Simulation summary

reduced-density amorphous InGaZnO4 (ρ = 5.53 g cm⁻³), H atom (neighbours Zn at 1.63 Å (which has 3 O), Zn at 1.71 Å (3 O); nearest O at 2.60 and 2.69 Å) at interstitial H (charge -1; as H on metal; nearest metals Zn at 1.6 Å, Zn at 1.7 Å, Zn at 2.5 Å, Zn at 2.9 Å and Zn at 3.1 Å)
functional: HSE06 on r2SCAN geometries
remark: such values missed their lab check, which had only other elements; a learned potential made the glass; usually not the lowest form at this charge; includes a lasting rearrangement of the glass
quadrupole coupling C_Q of ²H: 0.054 MHz
field-gradient asymmetry η: 0.74

non-crystalline In–Ga–Zn oxide with [In]:[Ga]:[Zn] = 2:1:1, H atom (neighbours Ga at 1.63 Å (which has 3 O), Ga at 1.79 Å (4 O); nearest O at 2.41 and 2.48 Å) at an O vacancy holding one H (charge -1; as H on metal; the missing O was bonded to 2 Ga and 1 Zn; nearest metals Ga at 1.7 Å, Ga at 1.9 Å, Zn at 2.4 Å, Ga at 2.6 Å and Ga at 3.7 Å)
functional: DFT (r2SCAN)
remark: such values missed their lab check, which had only other elements; a learned potential made the glass; the structure isn't a minimum in HSE06; metals trap two of the electrons, and in HSE06 such forms are almost never as stable as charge +1
quadrupole coupling C_Q of ²H: 0.093 MHz
field-gradient asymmetry η: 0.06